Calculated properties

compound; space group; system; method; remark; result
HfGeO₄; I4₁/a; temperature: 300, grain: 20; Boltzmann equation in PET-MAD, on a structure that the potential relaxed and DFT didn't; -; "MLIP-BTE ⟨κ_lat⟩ at 300 K 11.97 W/(m·K); highest principal lattice thermal conductivity at 300 K from the Peierls–Boltzmann equation with a machine-learned force field 13.72 W/(m·K); Boltzmann-transport lattice thermal conductivity κ_l along the poorest-conducting direction at 300 K from a machine-learned force field 8.47 W/(m·K); κ_ph anisotropy ratio (max/min, 300 K, MLFF + BTE) 1.62; orientation-averaged phonon thermal conductivity at 300 K excluding phonon-isotope scattering (BTE with MLIP force constants) 12.10 W/(m·K); mean ratio of phonon linewidth to phonon frequency at 300 K from the Boltzmann equation with MLIP force constants 1.13 %"
CoMoTeO6; P21212; -; r²SCAN+U+rVV10; -; heat of formation -1.55 eV/atom
MnCrSe2; C2/m; -; r2SCAN; -; "density 5.56 g/cm3; energy above the convex hull of competing phases 56 meV/atom; cohesive energy of the solid 3.73 eV/atom"
InPS4; I-4; -; at 0 K, LDA; -; "max. clamped EO coefficient r_ij 7.51 pm/V; max. n³r^S 123.6 pm/V; maximum ratio of clamped n³r to the dielectric constant in the field direction 12.84 pm/V"
Rb₇Hf₂Re₃O₁₂(BO₃)₄; P1̄; spin-unpolarized; r2SCAN; -; volume 18.1 Å^3/atom
HfTi₂O; Cmmm; (100) surface; r2SCAN; -; E_vac − E_F 4.00 eV
HoGaO₃; Pnma; -; r2SCAN; 4f moments left out; magnetization M 0.00 Bohr magnetons per atom
BaHfN₂; P4/nmm; -; HSE06; -; lattice thermal conductivity along the most conductive direction at 300 K from the Boltzmann transport equation with HSE06 7.16 W/(m·K)
Pb2Sb2O7; I41md; -; HSE06; -; calculated bandgap energy 0.00 eV
GaSiSb; P4₁2₁2; (203) surface; r2SCAN; -; surface formation energy 0.88 J/m²
SnSi2O6; C2/c; -; G₀W₀@r²SCAN (with r²SCAN's spin-orbit coupling added); -; "calculated smallest direct gap from G0W0 with spin-orbit coupling 6.78 eV; calculated minimum direct gap minus fundamental gap from G0W0 with spin-orbit coupling 0.07 eV"
Cs₂RuOs(CN)₆; Fm3̄m; -; r²SCAN+rVV10; -; incompressibility 98 GPa
CsGaP₂; P2₁2₁2₁; -; r2SCAN; -; "density 3.94 g/cm3; energy above the convex hull of competing phases 14 meV/atom; cohesive energy of the solid 3.14 eV/atom"
MgV₂O₃; P3̄m1; -; r²SCAN+U; -; "shear modulus G 114 GPa; Young's modulus (Y) 282 GPa"
GeSiBr; P6₃/mmc; temperature: 300, bands: hse06, carriers: electrons, doping: 19; AMSET (r²SCAN's bands fitted to HSE06's, with spin-orbit coupling); -; "Seebeck coefficient calculated with AMSET at 300 K and an electron concentration of 10¹⁹ cm⁻³ -182 μV K⁻¹; AMSET-calculated power factor (PF) at 300 K, maximised over electron concentration 17.1 μW/(cm K²); peak n-type thermoelectric power factor S²σ at 300 K along the most favorable axis, from AMSET 25.7 μW/(cm K²); AMSET n-type PF_best/PF_worst at 300 K and the optimal doping for the best axis 533.2; zT_max (n-type, 300 K, assumed κ_lat) 0.43"
AgCuBeSnTe₄; I4̄; temperature: 300, mass of: Ag, mass: 197.0; Boltzmann equation in r²SCAN+rVV10, with Ag's mass set to 197; -; "κ_l,avg (300 K, BTE, r2SCAN, mass of one element modified) 3.23 W/(m·K); lattice thermal conductivity along the most conductive direction at 300 K (BTE, r2SCAN, atomic mass of one element changed) 3.41 W/(m·K); κ_lat along the lowest-conductivity axis (T = 300 K, BTE, r²SCAN, mass of one atomic species changed) 2.86 W/(m·K); lattice thermal conductivity anisotropy κ_max/κ_min at 300 K with one element's mass changed (BTE, r2SCAN) 1.19; κ_lat (avg., isotopically pure, 300 K, r2SCAN-BTE, mass of one element modified) 3.26 W/(m·K); r²SCAN BTE mode-averaged phonon linewidth normalized by frequency at 300 K with mass substitution on one element 1.85 %"